Calculated properties

At the r²SCAN+rVV10 level, monolayer α-In2Se3 (tetrahedral side up) sliding over monolayer α-In2Se3 (tetrahedral side down) from the AbBcA BaCcB to the AbBcA CbAaC configuration (εxx = εyy = +4%, atomic planes listed from the bottom, A/B/C for anions and a/b/c for cations) (remark: this method missed its lab check) shows a FK-model width of a shear domain boundary of 2.82 nm.